Calculated properties

Q: What does r²SCAN+rVV10 give for an Al atom (in CH4Al; bonded to H and C, and to 2 Cl of the surface) of reacted AlHMe2 (split into CH4AlCl (with Cl from the slab, on Cl) and CH3 (on Si)) on Cl/Si(100)-(2×1) (1 ML, one Cl per dimer atom) (adsorbed at a surface density of 0.85 × 10¹⁴ per cm²) (remark: other products may be lower)?
A: The bond distance R(Al–H) is 1.59 angstrom, the bond distance R(Al–C) is 1.94 angstrom, the distance from Al to the nearest surface Cl atom is 2.12 angstrom, the d$_{max}$(Al–Cl) to the surface is 2.50 angstrom and the vertical position with respect to the top non-H surface atom prior to adsorption is 1.7 angstrom.